Calculated properties

The reaction Si2H6(g) + H* → Si2H5* + H2(g) (exchange with a surface group; the molecule's Si atom gives one of its own H atoms to the leaving group, and takes the surface's) at a surface Si atom on H-covered Si(111) (1.15 nm² cell) was studied in r2SCAN+rVV10, where its change in outward dipole moment per cell from the initial surface to the transition state equals 0.06 e Å and its Δμ⊥ per cell after the step vs. the surface before it (positive outward, any gas product removed) equals 0.00 e Å.